{"formula": "LaF3(0001)", "case": "ligand transfer F* + MoO2Cl2 → Cl* + MoO2FCl, which hands Cl to a top La atom (originally bonded to 9 F), 1.33 nm² cell", "xc": "RPBE//r2SCAN+rVV10", "remark": "not checked against measurements", "ΔE of the deepest bound state found vs. the separated reactants [eV]": 0.03}
{"formula": "interstitial Mn in organosilicate glass (SiCOH) with a CH3/Si ratio of 2/3", "case": "q = +1, EF = Eg/2 above the VBM, average of the lowest-energy sites of all cells", "xc": "r2SCAN+rVV10 on r2SCAN geometries", "remark": "not checked against measurements; the glass is a bond-switching model", "heat of solution relative to bulk Mn [eV]": 2.15, "solution energy relative to an isolated Mn atom [eV]": -1.31}
{"formula": "wurtzite AlN(0001) capacitor with Ru(0001) electrodes under short-circuit boundary conditions", "case": "8 cation planes thick, hcp Ru strained to fit the film, abrupt single-domain model, with 1/3 H added for each outermost cation at its top interface, polarized away from the top interface, at the interface that the polarization points toward", "xc": "r2SCAN+rVV10", "remark": "not checked against measurements", "film–electrode spacing, measured from the outermost cations to the first electrode plane [angstrom]": 2.49, "intralayer buckling of the electrode's 1st layer [angstrom]": 0.04, "Bader charge per unit area of the electrode half nearer the interface [e/nm²]": -5.56, "average atoms-in-molecules (AIM) charge q(N) of the film's outermost nitrogen [e]": -2.38, "height of the film's outermost N atom relative to its last cation plane [angstrom]": -0.62}
{"formula": "bixbyite In2O3", "case": "rhodium at the indium position (RhIn), indium site having 6 oxygen neighbours, mean distance 2.18 Å, excess of spin-up over spin-down worth 1 μB at charge +1 and 0 μB at charge 0", "xc": "HISS", "remark": "the host also self-traps holes; such values missed their lab check", "vertical photoluminescence energy for hole capture at charge 0 [eV]": 0.92, "vertical photoionisation energy for hole release from charge state +1 [eV]": 2.46}